formula, system, functional, remark, result
4-layer stack of BN in Ab Ca Ab Bc stacking, "stacking listed bottom to top, anions in uppercase", rev-vdW-DF2 with spin-orbit coupling, not checked against measurements, "ΔV (electrostatic potential averaged over atomic sites, layer 2 − layer 1, counted from the bottom) -103.1 mV; ΔV (electrostatic potential averaged over atomic sites, layer 3 − layer 2, counted from the bottom) 136.3 mV; ΔV (electrostatic potential averaged over atomic sites, layer 4 − layer 3, counted from the bottom) 108.1 mV"
a 5-layer stack of WSe2 in AbA BcB CbC BcB AbA stacking, "sites lettered from the bottom, anions in capitals", r2SCAN+rVV10, not checked against measurements, "ΔV (electrostatic potential averaged over atomic sites, layer 2 − layer 1, counted from the bottom) -39.4 mV; electron transfer into layer 2 from the underlying layer 1 1.33 ×10¹² cm⁻²; ΔV (electrostatic potential averaged over atomic sites, layer 3 − layer 2, counted from the bottom) -0.5 mV; electron transfer into layer 3 from the underlying layer 2 -0.02 ×10¹² cm⁻²; ΔV (electrostatic potential averaged over atomic sites, layer 4 − layer 3, counted from the bottom) 0.5 mV; electron transfer into layer 4 from the underlying layer 3 0.02 ×10¹² cm⁻²"
"MoSe2 (5 ML, layer sequence AbA BcB AbA BcB AbA)", "stacking listed bottom to top, anions in uppercase", rev-vdW-DF2, not checked against measurements, "ΔV (electrostatic potential averaged over atomic sites, layer 2 − layer 1, counted from the bottom) -40.8 mV; ΔV (electrostatic potential averaged over atomic sites, layer 3 − layer 2, counted from the bottom) 50.1 mV; ΔV (electrostatic potential averaged over atomic sites, layer 4 − layer 3, counted from the bottom) -50.1 mV; ΔV (electrostatic potential averaged over atomic sites, layer 5 − layer 4, counted from the bottom) 40.8 mV"
3-layer stack of InSe in AbbA BccB CbbC stacking, "stacking listed bottom to top, anions in uppercase", r2SCAN+rVV10, not checked against measurements, "ΔV (electrostatic potential averaged over atomic sites, layer 2 − layer 1, counted from the bottom) 10.8 mV; electron transfer into layer 2 from the underlying layer 1 0.24 ×10¹² cm⁻²; ΔV (electrostatic potential averaged over atomic sites, layer 3 − layer 2, counted from the bottom) -12.7 mV; electron transfer into layer 3 from the underlying layer 2 0.09 ×10¹² cm⁻²"
4-layer MoS2 slab with the stacking sequence AbA-BaB-AbA-BaB, "stacking listed bottom to top, anions in uppercase", DFT (LDA), not checked against measurements, "ΔV (electrostatic potential averaged over atomic sites, layer 2 − layer 1, counted from the bottom) 12.9 mV; ΔV (electrostatic potential averaged over atomic sites, layer 3 − layer 2, counted from the bottom) 0.0 mV; ΔV (electrostatic potential averaged over atomic sites, layer 4 − layer 3, counted from the bottom) -12.9 mV"
AbA BcB CaC AbA BcB CaC AbA polytype of 7-layer WS2, "stacking listed bottom to top, anions in uppercase", r2SCAN+rVV10, not checked against measurements, "ΔV (electrostatic potential averaged over atomic sites, layer 2 − layer 1, counted from the bottom) -46.2 mV; electron transfer into layer 2 from the underlying layer 1 1.64 ×10¹² cm⁻²; ΔV (electrostatic potential averaged over atomic sites, layer 3 − layer 2, counted from the bottom) -54.7 mV; electron transfer into layer 3 from the underlying layer 2 1.69 ×10¹² cm⁻²; ΔV (electrostatic potential averaged over atomic sites, layer 4 − layer 3, counted from the bottom) -55.4 mV; electron transfer into layer 4 from the underlying layer 3 1.70 ×10¹² cm⁻²"
4-layer stack of H-MoTe2 in AbA BcB CbC BcB stacking, "stacking listed bottom to top, anions in uppercase", optB86b-vdW, not checked against measurements, "ΔV (electrostatic potential averaged over atomic sites, layer 2 − layer 1, counted from the bottom) -44.4 mV; ΔV (electrostatic potential averaged over atomic sites, layer 3 − layer 2, counted from the bottom) -1.8 mV; ΔV (electrostatic potential averaged over atomic sites, layer 4 − layer 3, counted from the bottom) -9.1 mV"